a shorted capacitor of tetragonal (P4mm) PbTiO3 (001) between TiN(001) electrodes, 16 cation planes thick, ending in TiO2 below and PbO above, rock-salt TiN strained to fit the film, abrupt single-domain model, polarized toward the top interface, planes counted from the interface that the polarization points away from; r2SCAN+rVV10 (remark: not checked against measurements; the electrode is strained by up to 8.1%); out-of-plane polar cation–anion displacement δz in cation plane 1: 0.39 angstrom; out-of-plane polar cation–anion displacement δz in cation plane 2: 0.48 angstrom; out-of-plane polar cation–anion displacement δz in cation plane 3: 0.35 angstrom; out-of-plane polar cation–anion displacement δz in cation plane 4: 0.48 angstrom; out-of-plane polar cation–anion displacement δz in cation plane 5: 0.34 angstrom; out-of-plane polar cation–anion displacement δz in cation plane 6: 0.47 angstrom